DFT results

PET-OMat-S (machine-learned potential) run on Co3 Ni1 S1 Se7 in No. 8 (remark: doubtful: it includes the strain energy of another functional's geometry) finished: formation energy = -0.29 eV/atom
HSE06+D3(BJ) run on I1 N1 Th1 in No. 129 finished: calculated smallest direct gap = 3.741 eV
r²SCAN+D3(BJ)-ATM run on Ag1 Al3 As2 Se2 in No. 115, substitutional tin impurity at the arsenic site, 1 out of 8 (remark: doubtful) finished: net spin moment of the cell = 0.333 μB, largest spin moment on one atom = 0.069 μB
DFT-PBEsol run on Bi2 Pt3 Se2 in No. 199, substitutional bromine impurity at the selenium site, 1 out of 8 finished: density of states within about 0.4 eV of the Fermi level = 0.270 states/eV per atom
BEEF-vdW run on Mg5 N8 Ta3 in No. 166, neutral magnesium on the tantalum site, 32-atom host supercell finished: density of states within about 0.4 eV of the Fermi level = 0.192 states/eV per atom
DFT-PBEsol run on pyrite-type SiN2, substitutional cadmium impurity at the silicon site, doped with 12.5% cadmium finished: calculated widest gap near the Fermi level = 3.672 eV, calculated gap between filled and empty levels = 0.000 eV
DFT-PBEsol run on Fe2 Si7 U3 in No. 10, substitutional niobium impurity at the uranium site (next to 2 Fe and 12 Si), 1 out of 6 finished: density of states within about 0.4 eV of the Fermi level = 1.264 states/eV per atom, spin polarisation near the Fermi level = 42.24 %, net spin moment of the cell = 6.248 μB, largest spin moment on one atom = 1.400 μB
r²SCAN+rVV10 run on Pd1 S6 Ta2 in No. 12, substitutional silicon impurity at the sulfur site (site 3 of 3), 1 out of 18 finished: density of states within about 0.4 eV of the Fermi level = 0.212 states/eV per atom
DFT-HSE06 run on Au1 Hf1 Zn4(11-20) slab in No. 191, 4.3 Å thick finished: work function = 4.14 eV
DFT-r2SCAN run on NaAuSe2 in P21/c, (100) surface, 13.6 Å film finished: calculated smallest direct gap = 1.132 eV
DFT-r2SCAN run on Cu1 Mg3 Pd1(100) slab in No. 63, 4.5 Å thick (remark: doubtful) finished: work function = 3.60 eV
DFT-PBEsol run on Cl4 O2 Pd1 Pt3 in No. 12 finished: mean electron effective mass = 1.15 m_e
DFT-PBEsol run on Al4 Pt2 Ru1 in No. 166 finished: volume = 15.0 Å³/atom
DFT-PBEsol run on ordered Ta0.5Nb0.5N in No. 156 finished: formation energy = -1.29 eV/atom
AM05 run on Al4 Fe1 La1(001) slab in No. 51, 20.7 Å thick finished: density of states within about 0.2 eV of the Fermi level = 0.640 states/eV per atom
PBEsol+D3 run on Cl6 Cs2 Pb1 in No. 147, neutral oxygen interstitial, 27-atom host supercell, chemical potentials taken from the elemental phases (remark: doubtful: it includes the strain energy of another functional's geometry) finished: formation energy = 0.18 eV